Calculated properties

| Compound | Method | Remark | d(Si–F) at the transition state for the bond being cleaved [Å] | Imaginary frequency of the transition state (magnitude, rigid slab) [1/cm] | Transition-state net Bader charge of the adsorbate [e] | ΔZPE‡ (forward) [eV] |
|---|---|---|---|---|---|---|
| SiF4* ⟶ SiF3* + F* dissociation on the mixed Ru/Si-terminated (110) facet of RuSi (CsCl type) | rev-vdW-DF2 | DFT didn't follow the whole path | 2.13 | 120 | -0.63 | -0.05 |
| SiF4_ads → SiF3_ads + F_ads on silicon-terminated NbSi2(10-12) | rev-vdW-DF2 | - | 1.73 | 75 | -0.39 | -0.03 |
| F atom transfer from adsorbed SiH2F2 to the Si-terminated (112) surface of tetragonal MoSi2, leaving SiH2F* | rev-vdW-DF2 | - | 1.81 | 182 | -0.35 | -0.04 |
| the reaction SiF3* → SiF2* + F* on Mo(110) | rev-vdW-DF2 | - | 2.38 | 102 | -0.90 | -0.03 |
| SiF2N(CH3)2_ads → SiFN(CH3)2_ads + F_ads on silicon-terminated TaSi2(10-12) | rev-vdW-DF2 | - | 2.48 | 62 | -1.10 | -0.04 |
| decomposition of chemisorbed or physisorbed SiF4 to surface-bound SiF3 and F on Ni/Si-terminated NiSi(111) | rev-vdW-DF2 | - | 1.70 | 81 | -0.40 | -0.04 |